Q: What does LAK give for tantalum trisulphide (#12) (r2SCAN-optimized geometry with lattice parameters b < c < a) (remark: without dispersion, so weakly bound layers or chains may lie too far apart)?
A: The mean Fermi velocity is 5.69 ×10⁵ m/s.